Computed values

At the r2SCAN+rVV10 level, rhombohedral In₂S₃ (R3m) shows a density of 4.51 g/cm³ and a cohesive energy of 3.65 eV/atom. Experimentally, In2S3 (I41/amd) has a density of 4.63 g/cm³ and a cohesive energy of 3.45 eV per atom (heats of formation). According to DFT (r2SCAN), the (100) surface of NaGeRuO5 (C2/c) has a surface energy of 0.90 J/m2. At the DFT (r2SCAN) level, orthorhombic Ba₆Ni₃O₁₁ (Immm) (remark: the magnetic order is undecided) shows a magnetic moment of 0.13 μB/atom. According to PET-MAD, harmonic, on a structure that the potential relaxed and DFT didn't, BaHfWO6 (Pnnm) has a lowest optical phonon at Γ (negative if imaginary) by a learned potential of 40 cm⁻¹, a highest phonon at Γ without the LO shift by a learned potential of 902 cm⁻¹, a lowest phonon among the waves that double the cell (negative if imaginary) by a learned potential of 26 cm⁻¹, a most imaginary phonon (negative, or 0 if there is none) by a learned potential of 0 cm⁻¹, a top of the phonon spectrum by a learned potential of 916 cm⁻¹ and a mean phonon frequency by a learned potential of 338 cm⁻¹. At the r2SCAN+rVV10 level, Co2Mn3SiO10(OH)2 (P2/m) shows a volume of 8.0 Å³/atom. At the DFT (r2SCAN) level, rhombohedral Co₂FeGa₄ (R3̄m) (remark: the magnetic order is undecided) shows a largest atomic moment of 2.70 μB, a magnetisation of 0.00 T, a size of the spin polarisation at Fermi level of 0.00 % and a lead of parallel spins over the best other order of -3.9 meV per magnetic atom. At the hybrid DFT (HSE06) level, Gd3Y13O23 (P1) shows a calculated band gap of 1.63 eV. At the r2SCAN+U level, CaTiP2O6 (P21) shows a volume of 12.9 Å³/atom.